reaction AlCpCl2* → AlCl2* + (Cp)* on Al-terminated Ni2Al3(10-11) by r2SCAN+rVV10//rev-vdW-DF2 (remark: the same calculation in rev-vdW-DF2 missed its lab check) => energy barrier for the surface reaction from the adsorbed initial state 0.40 eV, transition-state energy referenced to the vapour-phase reactant -2.05 eV
C in Fd3̄m, cubic, Hᵢ-B_C pair, net spin 1 μB at charge -1 and 0 μB at charge -2 by HISS (remark: the pair isn't bound at some charges; this method missed its lab check) => (−1/−2) defect level above the top of the valence band 5.58 eV, (−1/−2) defect level below the bottom of the conduction band 0.44 eV
Si(100)-(2×1), with one OH and one H on each dimer, and every OH on the same side of the row, N atom (in a molecule with no bond to the surface; bonded to C and N; accepting an H bond from O) of intact adsorbed 1,2,4-triazole, coverage 0.85 per nm² by r2SCAN+rVV10 (remark: the surface is metastable, as it has a lower form) => bonded N–C distance 1.32 Å, d(N–N) 1.35 Å, length of the hydrogen bond accepted from oxygen, measured between H and the acceptor 1.69 Å, vertical position with respect to the top non-H surface atom prior to adsorption 1.4 Å
*CCCH₂CH₂C(O)O → *CCCH₂CHC(O)O + *H over Ir(100) by rev-vdW-DF2 (remark: this method missed its lab check) => energy barrier for the surface reaction from the adsorbed initial state 0.96 eV
short-circuited TiN(111)/Al₀.₆₇Sc₀.₃₃N(0001)/TiN(111) capacitor with a wurtzite film and Ti-terminated electrodes, 8 cation planes thick, ordered alloy with zigzag chains of the rarer cation, rock-salt TiN strained to fit the film, abrupt single-domain model, with Sc in place of all the outermost cations at its top interface, at the bottom electrode by RPBE on r2SCAN+rVV10 geometries (remark: the same calculation in r2SCAN+rVV10 missed its lab check; the electrode is strained by up to 5.6%; carriers spilled into the film in r2SCAN+rVV10, so barriers and fields reflect a pinned band edge, not the interface; includes any change in the interface's bonding) => Φn(P away from electrode) − Φn(P toward electrode) -1.25 eV
reaction Ti(CH2)(CH3)Cp2* → Ti(CH3)Cp2* + CH2* on Si-terminated C49-TiSi2(021) (axes a < c < b) by r2SCAN+rVV10//rev-vdW-DF2 (remark: this method puts whole depositions too far uphill) => energy change of the surface reaction, each species adsorbed on its own 0.08 eV
the reaction Ru(C2H5)Cp(CO)2* + O* → Ru(CH3CH)Cp(CO)2* + OH* on Ru(10-11) by rev-vdW-DF2 (remark: this method puts whole depositions too far uphill; an adsorbate's ring lies on the surface, and has nearly left its metal) => energy change of the surface reaction, each species adsorbed on its own -0.50 eV
RuO₄* dissociating into RuO₃* and O* on Ru/Si-terminated RuSi (CsCl type) (110) precovered with 4.1 N(CH₃)₂ per square nanometre, 0.97 nm² cell by harmonic transition-state theory on optB88-vdW//rev-vdW-DF2 (remark: the same calculation in rev-vdW-DF2 missed its lab check on clean surfaces' barriers; the surface itself rearranges; the layer rearranges into a higher form than its reference, and a lower one may exist; an adsorbed state may be short-lived; only an estimate, as no saddle converged; may be too fast, as any rise to the separated fragments isn't counted) => log10 k_fwd (s⁻¹) at 200 °C -1.9, log10 k_fwd (s⁻¹) at 300 °C 0.8, log10 k_fwd (s⁻¹) at 400 °C 2.7
In₂O₃:Se (Ia-3, 4.17% of O sites, [Se] = 1.9×10²¹ cm⁻³), periodic array of neutral dopants, at the undoped r2SCAN lattice, site symmetry 1 by DFT-r2SCAN (remark: not checked against measurements) => average first-shell distance around selenium 2.488 Å, minimum nearest-neighbour distance of Se 2.407 Å, maximum Se–ligand bond length 2.569 Å, displacement of the Se atom from its ideal lattice site 0.27 Å, avg. NN bond length of the replaced host atom (undoped) 2.188 Å
3C-SiC in F-43m, Pd migration by the interstitial mechanism, path: the lowest for long-range travel, charge +1 by DFT-r2SCAN (remark: not checked against measurements) => lowest eigenvalue of the saddle-point elastic dipole tensor relative to the orientation-averaged ground state (positive for lattice expansion) -8.3 eV, intermediate principal value of the saddle-point elastic dipole tensor relative to the orientation-averaged ground state (positive = expansive) -4.2 eV, largest eigenvalue of ΔPij = Pij(saddle) − ⟨Pij(ground state)⟩ averaged over orientations (positive for lattice expansion) 14.7 eV
amorphous phosphosilicate with a 1:8 phosphorus-to-silicon atom ratio (represented by Si₃₂P₄O₇₄), reaction P-O + HBr → P-Br + H-O of one molecule with one P-O bond, at one 1.54 Å bond picked as typical, with the attacked P bonded to 4 O, and the leaving O to 1 P and 1 Si at an angle of 157° to the bond, with the molecule beside it, before it reacts by r2SCAN+rVV10 (remark: the glass is a bond-switching model) => QTAIM charge of the attacked P center 3.77 e, partial charge (Bader) on the leaving O -1.61 e, Bader charge on the Br atom of the molecule -0.12 e, atoms-in-molecules (AIM) net charge of the transferred hydrogen 0.14 e
Rh interstitial in hydrogenated amorphous silicon carbonitride (a-SiCN:H, 21 at.% H), charge +1, Fermi level at mid-gap, mean over cells' lowest sites by r2SCAN+rVV10 on r2SCAN geometries (remark: not checked against measurements; the glass is a bond-switching model; the guest binds to a flaw of the glass in some cells; the glass settled further in some cells) => solution energy with bulk rhodium as the reference state 0.31 eV, formation energy with μ_Rh set to the energy of an isolated Rh atom -5.48 eV
InF₃(s) in R-3c, etch reaction InF3(s) + H2O(g) → InF2(OH)(g) + HF(g) by r2SCAN+rVV10 => overall reaction energy, normalised to the number of atoms removed 3.91 eV
an extra Mo atom in amorphous TeO2, charge 0, mean over cells' lowest sites by PBEsol on r2SCAN geometries (remark: not checked against measurements; a learned potential made the glass) => solution energy with bulk molybdenum as the reference state -1.92 eV, formation energy with μ_Mo set to the energy of an isolated Mo atom -9.03 eV
initially bare W(110) after adding 14.2 O per nm², one impact of a neutral 15 eV Ar atom, incident along the normal, aimed at a point 0.1 Å from the highest atom, which is O, on a line that passes 0.11 Å from O 1.2 Å above the top and 1.60 Å from W at the top, slab at 0 K, depths below the host's highest atom, negative above it by r2SCAN molecular dynamics (remark: one trajectory, not a mean) => E_kin,proj(t = 91.1 fs) 3.71 eV, E_kin,proj(t = 105.8 fs) 4.08 eV, E_kin,proj(t = 120.4 fs) 4.08 eV
non-crystalline In–Ga–Zn oxide with [In]:[Ga]:[Zn] = 5:1:3, O atom (bonded to 3 In; 3.98 Å from the defect) at an O vacancy holding one H (charge -1; as H on metal; the missing O was bonded to 2 In, 1 Ga and 1 Zn; nearest metals Ga at 1.8 Å, In at 2.1 Å, In at 2.2 Å, Zn at 2.2 Å and In at 3.5 Å) by DFT-r2SCAN (remark: such values missed their lab check; a learned potential made the glass; it may ionize in a larger cell; metals trap two of the electrons, and in HSE06 such forms are almost never as stable as charge +1; the sign means little, as η is near 1) => oxygen-17 quadrupolar coupling C_Q -4.06 MHz, quadrupolar asymmetry 0.94
hydroxylated α-Al₂O₃(11̄02) slab bearing 4.1 terminal and 4.1 bridged OH per square nanometer of surface, band of the Al-O stretch of O bonded to three Al and Hf (mixed with the Al-O stretch of OH bonded to Al; one mode per cell) at the reacting site after the step O-H* + HfCl4 → O-HfCl3* + HCl, 1.2 nm² cell by rev-vdW-DF2 (remark: such values missed their lab check in r2SCAN+rVV10; the product may have lower forms; less sure, as it couples to atoms that were held) => harm. freq. 627 cm^-1
amorphous InGaZnO₄ surface with 6.9 OH groups per nm², band of the symmetric C-H stretch of CH2 bonded to C and Zn (one mode per cell) at the reacting site after the step O-H* + ZnEt2 → O-ZnEt* + C2H6, 1.2 nm² cell by DFT-PBEsol (remark: not checked against measurements; one small patch, and a learned potential made the glass; the product may have lower forms) => infrared band strength per cell for out-of-plane polarisation 5.9 km/mol
ZnO (P63mc) with Ge on 2.78% of the Zn sites (1.2×10²¹ cm⁻³), periodic array of neutral dopants, at the undoped r2SCAN lattice, site symmetry 3m, no spin-orbit coupling by LAK on r2SCAN geometries (remark: not checked against measurements; another form is close in energy, and other methods may prefer it) => doping-induced valence band edge shift (aligned at the host cores) -0.018 eV, VBM spectral weight 86 %, Ge character at the top of the valence band 0.0 %, shift of the conduction band minimum on doping, referenced to the host atomic cores -0.196 eV, spectral weight retained by the conduction band edge 95 %, Ge contribution to the conduction band minimum 3.9 %
a-TeO₂, reaction Te-O + H2O → Te-OH + H-O of one molecule with one Te-O bond, at one 2.13 Å bond picked for a low transition state, with the attacked Te bonded to 4 O, and the leaving O to 2 Te at an angle of 112° to the bond by r2SCAN on r2SCAN+rVV10 geometries (remark: barely checked against measurements; a learned potential made the glass; other bonds change too; probably about 0.2 eV too low, to judge by coupled cluster on molecules; includes the molecule's move from another atom, where it may react more easily; a higher saddle may lie on the way) => activation energy relative to the molecule's lowest-energy state next to the bond 0.66 eV
GaN, V_Ga-Fe_Ga pair, net spin 2 μB at charge 0 and 3 μB at charge -1 by HISS (remark: the spin is unsure; may be a broken-symmetry spin state; such barriers missed their lab check, and real ones can be far lower) => non-radiative electron-capture barrier by Marcus theory, starting from charge state 0 0.80 eV, non-radiative hole-capture barrier by Marcus theory, starting from charge state -1 0.47 eV
rutile TiO₂, Re_Ti by DD-RSH-CAM => E_ZPL (hole capture, initial charge +2) 2.15 eV, E_rel (h⁺ capture at q = +2) 1.11 eV, average phonon energy for hole capture in charge state +2 76 meV, lower bound on the Huang–Rhys factor S for hole capture in charge state +2 14.5, classical energy barrier for hole capture by multiphonon emission at charge +2 0.24 eV, luminescence band maximum for radiative capture of a hole by the defect with charge +2 1.04 eV
an As vacancy near the interface of Al2O3 on In-terminated InAs(001), 2.0 Å into the InAs from interface 1, the upper cation-terminated (001) face of InAs against Al2O3, at a site bonded to 4 In by DFT-r2SCAN (remark: one site in one model; a nearby site is lower; a lower state of another sort isn't counted; includes a wider rearrangement of the stack; the defect moves or rebonds away from this site; not converged with the cell's size; a charge may be bound only by the small cell; the same calculation in HSE06 missed its lab check) => Hubbard U of the defect level, U_eff, with q = +1 as the middle charge state 0.98 eV, Hubbard U of the defect level, U_eff, with q = 0 as the middle charge state -0.13 eV
Mg-doped polar orthorhombic ZrO₂ (Pca2₁) with Mg on 6.25% of cation sites and charge-compensating vacancies on 3.12% of O sites, (111) film at 0% biaxial strain, one quasi-random Zr30Mg2O62 cell, uniform polarization reversal through the tetragonal structure by r2SCAN+rVV10 (remark: this method missed its lab check; the tetragonal structure is distorted; real films switch at far lower fields) => theoretical intrinsic coercivity from the steepest slope of the polarization-reversal path, forward 6.2 MV/cm, intrinsic coercive field from the maximum slope of the switching path, backward 4.9 MV/cm
β-Si₃N₄ (0001) facet functionalized with NH₂ at 6.0/nm² and NH at 6.0/nm², C atom (in a molecule with no bond to the surface; bonded to 3 H and Hf) of intact adsorbed Hf(MeCp)2Me(OMe), coverage 0.67 per nm² by HSE06 ΔSCF on r2SCAN+rVV10 geometries (remark: not checked against measurements) => core-level C 1s binding-energy shift (relative to C bonded to 3 H and Hf in gaseous Hf(MeCp)2Me(OMe)) -0.93 eV
HfO₂ in Pca2₁, orthorhombic, Zr_Hf-Si_Hf pair, charge +1, spin 1/2, about C1 symmetry, nucleus: Si with 6 O at 1.78 to 1.87 Å, part of the defect, 1.78 Å from the atom with the most spin by PBEsol on HSE06 geometries (remark: the electron may be partly the host's own) => local spin population from Voronoi analysis -0.009 electrons
HfZrO4 in P-1, Cd on Hf's site, an ordered alloy, with the pure elements as reservoirs by DFT-HSE06 (remark: a hybrid suits this metal reservoir poorly; not checked against measurements) => formation energy with the Fermi level at midgap 8.42 eV, favoured charge state with the Fermi energy at the middle of the band gap -2 e, E_form at the VBM (q = 0) 11.20 eV, E_form at the VBM (q = -2) 13.87 eV
zinc-blende ZnSe in F-43m, Cl on Se's site next to N on Se's site, charge 0, Cs symmetry, local vibrational mode: the highest of 4, mainly a stretch of Zn-N by PBEsol at r2SCAN's lattice => harmonic wavenumber for a supercell of 64 lattice sites with single-k-point sampling 578 cm^-1
bixbyite In2O3 in Ia-3, Zn on In's site next to interstitial H, on the In site with 6 O neighbours at a mean 2.19 Å, net spin 1 μB at charge +1 and 0 μB at charge 0, in a metastable form at charge 0 by DD-r2SCAN + one-dimensional multiphonon theory with HSE06 coupling (remark: the carrier changes its orbital on the way; the host also self-traps holes; from an extrapolated curve; such values missed their lab check badly, and real capture can be far faster) => direct multiphonon hole capture cross-section at 300 K, charge state 0 4.8e-15 cm²
a 4-atom Al cluster on θ-TaN(0001), with a full layer of NH in the places of the next N, unreacted with the surface by DFT-PBEsol (remark: the same calculation in r2SCAN+rVV10 missed its lab check; rests on an intact structure that is metastable against reacting with the surface; an idealized termination) => total energy difference, heaped or upright configuration minus flat-lying configuration -0.70 eV
non-crystalline In–Ga–Zn oxide with [In]:[Ga]:[Zn] = 3:2:1, O atom (bonded to 1 In, 1 Ga and 1 Zn at 1.82 to 2.03 Å), defect-free, quenched sample 8 by DFT-r2SCAN (remark: such values missed their lab check; a learned potential made the glass) => oxygen-17 quadrupolar coupling C_Q 4.20 MHz, quadrupolar asymmetry 0.29
reactant complex of the gas-phase reaction Mo(cyclo[CH2CHCHCHCHCHCH])(CO)2 + Si(OH)3(Si(OH)3) → Mo(cyclo[CH2CHCHCHCHCHCH])(Si(OH)3)2(CO)2, singlet; second reactant: a molecular model of an oxygen vacancy, which is an Si-Si bond; surface modeled: silica by ωB97X-D3(BJ) => interatomic distance for the Si–Si bond that undergoes cleavage 2.33 Å, Mayer BO for the Si-Si bond that undergoes cleavage 0.87, bond distance d_Mo–Si of the shorter bond created by the reaction 3.38 Å, Mayer bond order (MBO) of the shorter Mo–Si bond made in the reaction 0.04, Mo···Si separation for the longer bond made in the reaction 4.12 Å, Mo–Si bond order (Mayer) for the longer of the bonds formed in the reaction 0.00